First-principles data

- a-SiO₂ with 4.1 OH/nm², reaction O-Si(OMe)3* + H2O → O-Si(OH)(OMe)2* + MeOH (co-reactant's ligand exchange; following O-H* + Si(OMe)4 → O-Si(OMe)3* + MeOH; the grafted Si is bonded to one O of the surface), A = 1.45 nm² per surface cell: transition-state theory on RPBE//r2SCAN+rVV10 (remark: r2SCAN+rVV10 missed its lab check on barriers; a higher saddle may lie on the way; one patch of a glass that a learned potential made) common logarithm of the barrier-crossing frequency per free site, in s⁻¹, from the gas at 1 Torr and 100 °C -14.6, common logarithm of the barrier-crossing frequency per free site, in s⁻¹, from the gas at 1 Torr and 200 °C -11.4, common logarithm of the barrier-crossing frequency per free site, in s⁻¹, from the gas at 1 Torr and 300 °C -9.2, common logarithm of the barrier-crossing frequency per free site, in s⁻¹, from the gas at 1 Torr and 400 °C -7.7